Task: estimate the rev-vdW-DF2//r2SCAN+rVV10 result for the etch step (*O)2SiF2 + HF(g) + HF(g) → (*O)SiF3 + *OH + HF(g) (HF breaking the Si-O back bond, with a second HF as the proton's relay) on a-SiO2 surface, OH coverage 4.1 nm⁻² (site with one Si atom initially bonded to two F (1.58, 1.58 Å) and two O (1.59, 1.61 Å), 1.45 nm² surface cell) (remark: r2SCAN+rVV10 missed its lab check on barriers; a better way to the gas may need less; one patch of a glass that a learned potential made; one site of one small amorphous model; the reference surface relaxed to a lower form; the surface is metastable, as it has a lower form).
Answer: overall barrier including desorption (largest rise from any state to a later one) 0.87 eV

Q: What does TASK on r2SCAN geometries give for R3m-phase InGaZnO4 doped on the Zn site at Ca/(Ca + Zn) = 11.1 at.% (1.4×10²¹ Ca atoms/cm³) (crystalline, separate Ga and Zn layers, periodic dopants (q = 0), undoped r2SCAN cell, w/o SOC) (remark: not checked against measurements)?
A: The free carriers per dopant in the host bands is 0.00.

Q: What does ωB97M-V//ωB97X-D3(BJ) give for gaseous TeO2F (name: fluorodioxotellurium)?
A: The O 2p component of the MO emptied upon vertical ionization is 87 %, the Te 5s component of the MO emptied upon vertical ionization is 4 % and the root-mean-square radius of the orbital emptied on vertical ionisation is 1.4 Å.

Q: What does r2SCAN+rVV10 give for AlN (wurtzite), Y content 16.7% of cation sites ((0001) thin film under +2% biaxial strain, one quasirandom Al40Y8N48 supercell) (remark: this method missed its lab check)?
A: The ion-clamped dielectric constant perpendicular to c is 4.75 and the εzz^∞ (z ∥ c) is 4.87.

Q: What does r2SCAN + spin-orbit coupling + a Boltzmann size-effect model give for LiIr (P-6m2) (averaged over orientations, single crystal with fully diffuse surfaces) (remark: not checked against measurements; its bulk resistivity comes from a calculation that missed its lab check)?
A: The resistivity at 295 K for a film thickness of 5 nm is 568 μΩ·cm, the resistivity at 295 K for a film thickness of 10 nm is 451 μΩ·cm, the resistivity at 295 K for a film thickness of 20 nm is 390 μΩ·cm and the resistivity at 295 K for a film thickness of 50 nm is 355 μΩ·cm.

Q: What does DFT-r2SCAN give for an O dopant on an As site in CuAu-type InGaAs2 (In and Ga in alternate (001) planes (the real alloy is mostly random), charge +1, Cs symmetry, atom: the defect's O, with 1 Ga and 2 In as neighbours)?
A: The on-site IFC along the stiffest principal axis (rest of the lattice fixed) is 11.1 eV/Å², the self-force constant along the middle principal axis with the rest of the lattice frozen is 8.36 eV/Å² and the self-force constant along the softest principal axis with the rest of the lattice frozen is 2.91 eV/Å².

Q: What does r2SCAN-D4//PBE0-D3(BJ) give for the gas-phase reaction SnMe3(vinyl) → SnMe3 + vinyl (remark: not checked against measurements)?
A: The bond dissociation enthalpy at 298 K is 293.8 kJ mol⁻¹.

Q: What does DFT-HSE06 give for an As atom (bonded to 1 Al at 2.41 Å and 2 Ga at 2.42 to 2.43 Å; 0.7 Å into the GaAs from the interface) in a stack of Al2O3 on As-terminated GaAs(001) (remark: one small model of the interface)?
A: The net charge on As from ground-state IAO population analysis is -0.32 e.